First-principles data

r2SCAN run on rhombohedral perovskite lanthanum aluminum oxide, complex formed by substitutional silicon on the aluminum site and substitutional nitrogen on the oxygen site (SiAl–NO), charge +4, C1 symmetry, local vibrational mode: the 3rd highest of 5 found about its light atoms, shared by the defect's N and Si finished: kinetic energy distribution (KED) fraction for the N atom in the defect = 0.30, kinetic energy distribution (KED) fraction for the Si atom in the defect = 0.29, fractional contribution to the mode's kinetic energy from the larger contributor of 2 oxygen atoms 1.60 Å from the defect's silicon = 0.20, mode kinetic energy fraction on O at 1.60 Å from the defect Si atom (lower value of 2 such neighbors) = 0.14, fraction of the mode's kinetic energy on one O atom 1.45 Å from the defect N atom = 0.03, polar angle θ of the displacement relative to c (defect N) = 51 degrees